Simulation summary

When Al2Ga3P4Sb [R3m, no. 160] is calculated with DFT (PBEsol), the atomic volume is 21.8 Å^3/atom.
When Al4CuNi5 [P4/mmm, no. 123] is calculated with N12, the atomic volume is 11.4 Å^3/atom.
We ran optB88-vdW on AgLaMgPb2 [I-4m2, no. 119] and found that its atomic volume is 27.8 Å^3/atom.
We ran MACE-MPA-0 (machine-learned potential) on Al7CoCu4 [Cmm2, no. 35] (at 8 GPa) and found that its atomic volume is 13.3 Å^3/atom.
We ran PET-MAD-S 1.6 (machine-learned potential) on MnN2Pd [I-42d, no. 122] (-3.6% uniaxial strain along [100]) and found that its atomic volume is 11.1 Å^3/atom.
When Cd5S3Te2 [Imm2] (+0.75% biaxial strain in the (010) plane) is calculated with DFT (PBEsol), the atomic volume is 28.4 Å^3/atom.
When Ru4Pd5 [I4/mmm] is calculated with hybrid DFT (HSE06), the atomic volume is 14.1 Å^3/atom.
We ran DFT (r2SCAN) on AsGa2Sb [Aem2, no. 39] and found that its atomic volume is 25.7 Å^3/atom.